[r2SCAN+SOC] TaNbCo4 in F-43m: m_orb(Ta) for M ∥ a = -0.030 Bohr magnetons, m_orb(Co) for M ∥ a = 0.087 Bohr magnetons
[r2SCAN shifted to the HSE06 gap] HfLa2CaO6 in R3: direct-transition absorption onset at α = 1 × 10⁴ cm⁻¹ = 6.18 eV, calculated absorption onset energy minus bandgap = 0.12 eV, direct-transition absorption onset at α = 10 × 10⁴ cm⁻¹ = 6.35 eV, optical absorption coefficient for vertical transitions at a wavelength of 589 nm = 0.00 per μm, ideal solar cell efficiency η (thickness L = 0.5 μm, direct absorption) = 0.0 %
[r2SCAN+U] weberite InCuNa2F7: distance to the convex hull = 0.0 meV atom⁻¹, D_calc = 4.20 g/cm³
[r²SCAN] In7Mg5Sr in Imm2: bulk resistivity times mean free path along the axis where the product is largest = 17.9 ×10⁻¹⁶ Ω m²